Calculated properties

formula, symmetry, method, result, expt.
BaFN, C2/m, DFT (r2SCAN), mass per unit volume 4.95 g/cm3; E_compound − E_competing phases 47 meV/atom; cohesion energy 4.94 eV/atom; DOS(EF) 0.27 per eV per atom, -
radium difluoride (RaF2), Fm-3m, DFT (r2SCAN), mass per unit volume 6.72 g/cm3; E_compound − E_competing phases -824 meV/atom; cohesion energy 5.15 eV/atom, "density = 6.7 g/cm³ (cubic, 298 K)"
Ba2CdSi2, Immm, r2SCAN+rVV10, mass per unit volume 5.10 g/cm3; E_compound − E_competing phases 172 meV/atom; cohesion energy 3.41 eV/atom; DOS(EF) 0.48 per eV per atom, -
O2Sc2Se9Zr4, C2/m, r2SCAN+rVV10, mass per unit volume 5.01 g/cm3; E_compound − E_competing phases 104 meV/atom; cohesion energy 5.65 eV/atom, -
Ga2Mg, Fd-3m, DFT (r2SCAN), mass per unit volume 4.93 g/cm3; cohesion energy 2.50 eV/atom; DOS(EF) 0.319 per eV per atom, -
PPdRb3, Cmcm, r2SCAN+rVV10, mass per unit volume 3.61 g/cm3; cohesion energy 2.35 eV/atom; DOS(EF) 0.331 per eV per atom, -
Cd2HgLi, Cmcm, DFT (r2SCAN), mass per unit volume 9.14 g/cm3; E_compound − E_competing phases -10 meV/atom; cohesion energy 1.26 eV/atom; DOS(EF) 0.26 per eV per atom, -
Cl2Ho4O5, R-3m, r2SCAN+D4, mass per unit volume 7.55 g/cm3; E_compound − E_competing phases 28 meV/atom, -
Cs2P2Pt, Cmcm, DFT (r2SCAN), mass per unit volume 5.37 g/cm3; E_compound − E_competing phases -23 meV/atom; cohesion energy 3.45 eV/atom, -
Ba2CaCl3I3, P31m, r2SCAN+rVV10, mass per unit volume 4.41 g/cm3; E_compound − E_competing phases 59 meV/atom; cohesion energy 4.12 eV/atom, -
H4Lu4N, P3m1, r2SCAN+rVV10, mass per unit volume 10.24 g/cm3; E_compound − E_competing phases 35 meV/atom; cohesion energy 4.58 eV/atom; DOS(EF) 0.20 per eV per atom, -
Bi2CuLa, I4/mmm, r2SCAN+rVV10, mass per unit volume 9.76 g/cm3; E_compound − E_competing phases 16 meV/atom; cohesion energy 4.01 eV/atom; DOS(EF) 0.27 per eV per atom, -
BrHO, P212121, r2SCAN+rVV10, mass per unit volume 2.92 g/cm3; E_compound − E_competing phases 138 meV/atom; cohesion energy 2.63 eV/atom, -
SrAgPb, P-6m2, DFT (r2SCAN), mass per unit volume 7.76 g/cm3; cohesion energy 2.99 eV/atom; DOS(EF) 0.25 per eV per atom, -
La5LuGe2, Amm2, DFT (r2SCAN), mass per unit volume 6.49 g/cm3; E_compound − E_competing phases 44 meV/atom; cohesion energy 4.50 eV/atom; DOS(EF) 0.60 per eV per atom, -
Cl8ThZr, C2, r2SCAN+rVV10, mass per unit volume 3.75 g/cm3; cohesion energy 4.59 eV/atom, -
Au2Lu, I4/mmm, DFT (r2SCAN), mass per unit volume 15.91 g/cm3; E_compound − E_competing phases -104 meV/atom; cohesion energy 4.64 eV/atom; DOS(EF) 0.31 per eV per atom, -
Al2O2Te, Cmc21, DFT (r2SCAN), mass per unit volume 4.14 g/cm3; E_compound − E_competing phases 177 meV/atom; cohesion energy 5.24 eV/atom, -
YPdGe2, Immm, DFT (r2SCAN), mass per unit volume 7.32 g/cm3; E_compound − E_competing phases 4 meV/atom; cohesion energy 4.79 eV/atom; DOS(EF) 0.33 per eV per atom, -
PPaPt, P-6m2, DFT (r2SCAN), mass per unit volume 13.34 g/cm3; E_compound − E_competing phases -29 meV/atom; cohesion energy 6.37 eV/atom; DOS(EF) 0.24 per eV per atom, -
CsAgBr2, Cmcm, r2SCAN+rVV10, mass per unit volume 5.04 g/cm3; E_compound − E_competing phases -6 meV/atom; cohesion energy 2.98 eV/atom, -
O3SbY, P21/c, r2SCAN+rVV10, mass per unit volume 5.31 g/cm3; E_compound − E_competing phases 79 meV/atom; cohesion energy 5.83 eV/atom, -
Mg2Pt, I4/mcm, DFT (r2SCAN), mass per unit volume 7.18 g/cm3; E_compound − E_competing phases -33 meV/atom; DOS(EF) 0.23 per eV per atom, -
H3Pd2Sr, I4/mmm, DFT (PBEsol), mass per unit volume 7.27 g/cm3; DOS(EF) 0.14 per eV per atom, -
B4V, Immm, DFT (r2SCAN), mass per unit volume 4.00 g/cm3; E_compound − E_competing phases 144 meV/atom; cohesion energy 6.21 eV/atom; DOS(EF) 0.31 per eV per atom, -
HgTlSb, P63/mmc, r2SCAN+rVV10, mass per unit volume 9.59 g/cm3; E_compound − E_competing phases 45 meV/atom; cohesion energy 1.94 eV/atom; DOS(EF) 0.054 per eV per atom, -
Tc3Ti, P4/mmm, DFT (r2SCAN), mass per unit volume 9.78 g/cm3; cohesion energy 6.14 eV/atom; DOS(EF) 0.677 per eV per atom, -
MgTe3, Im-3m, DFT (r2SCAN), mass per unit volume 5.67 g/cm3; E_compound − E_competing phases 139 meV/atom; cohesion energy 2.53 eV/atom; DOS(EF) 0.29 per eV per atom, -
Mg5Sb2Si, R-3m, r2SCAN+rVV10, mass per unit volume 3.39 g/cm3; E_compound − E_competing phases 5 meV/atom; cohesion energy 2.81 eV/atom, -
Fe3Sb4U3, I-43d, DFT (r2SCAN), mass per unit volume 10.51 g/cm3; E_compound − E_competing phases 137 meV/atom; cohesion energy 4.38 eV/atom; DOS(EF) 0.92 per eV per atom, -
Cu4Ru4Ti7, I4/mmm, DFT (r2SCAN), mass per unit volume 7.82 g/cm3; E_compound − E_competing phases 5 meV/atom; cohesion energy 5.41 eV/atom; DOS(EF) 0.38 per eV per atom, -
NaTlS2O6, R3m, DFT (r2SCAN), mass per unit volume 3.88 g/cm3; E_compound − E_competing phases 42 meV/atom; cohesion energy 4.10 eV/atom, -